{"formula": "anatase TiO2(101) after O-to-F exchange of 3.4 O atoms/nm² (2 F per O removed), starting from the clean surface", "case": "cell area 1.16 nm²", "xc": "r2SCAN+rVV10", "remark": "from a provisional projection", "average ICOHP of the F-Ti bonds for added F coordinated to 1 Ti [eV]": -6.41, "average F–Ti ICOBI of added F atoms coordinated to 1 Ti": 0.97}